DFT results

Task: estimate the r2SCAN molecular dynamics result for one impact of a neutral 25 eV He atom on Si(100)-2×1 fully covered by Cl-Si-Si-Cl dimers (θ = 0°, impact point 0.1 Å from the uppermost Si atom, impact parameter 0.75 Å to an Cl at +1.9 Å and 0.10 Å to an Si at 0 Å relative to the top, Ts = 0 K, depth positive below the highest host atom, negative above) (remark: one trajectory, not a mean).
Answer: gain in potential energy (at 0.4 fs) 0.02 eV, gain in potential energy (at 2.2 fs) 0.27 eV, gain in potential energy (at 4.2 fs) 2.33 eV, gain in potential energy (at 6.3 fs) 10.63 eV, gain in potential energy (at 9 fs) 9.07 eV and gain in potential energy (at 11.2 fs) 2.38 eV

Task: estimate the r2SCAN molecular dynamics result for the recoil ejection of S from the surface of clean Mo(100) surface after addition of 5.1 S/nm² (7.471 eV S recoil perpendicular to and away from the surface, outermost site, 5 S–Mo surface bonds, cell area 0.79 nm², 0 K, one run).
Answer: gain in potential energy (at 8.13 fs) 0.73 eV, gain in potential energy (at 17.01 fs) 2.11 eV, gain in potential energy (at 25.47 fs) 3.43 eV, gain in potential energy (at 37.99 fs) 4.90 eV, gain in potential energy (at 54.43 fs) 5.72 eV and gain in potential energy (at 71.41 fs) 6.34 eV

Task: estimate the r2SCAN molecular dynamics result for the recoil ejection of F from the surface of fluorinated monoclinic HfO2(-111), with 18.3 F per nm² (kick along the outward normal to the F atom, which has 1 F-Hf bond to the surface and is outermost, 1.31 nm² cell at 0 K, one trajectory after a recoil of 7.656 eV).
Answer: gain in potential energy (at 6.35 fs) 1.63 eV, gain in potential energy (at 13.81 fs) 3.50 eV, gain in potential energy (at 21.24 fs) 4.60 eV, gain in potential energy (at 31.92 fs) 5.53 eV, gain in potential energy (at 44.6 fs) 6.03 eV and gain in potential energy (at 58.98 fs) 6.33 eV